First-principles data

With HSE06 + spin-orbit coupling, we obtain for InAs0.5625Sb0.4375/AlSb on InAs0.5625Sb0.4375(001) (remark: a layer has next to no gap) an electron barrier from the first layer into the second of 1.18 eV, a hole barrier from the first layer into the second of 0.117 eV, a calculated first layer's gap of 0.0277 eV and a calculated second layer's gap of 1.32 eV.